Computed values

La4PNTe2 (P2/m, No. 10) was studied in r2SCAN+rVV10, where its absorptive part ε_2 of the interband dielectric function averaged from 800 to 2500 nm equals 9.5.
AgTl2BrCl3 (Amm2, No. 38) was studied in r2SCAN+rVV10, where its E_f equals -0.86 eV atom⁻¹.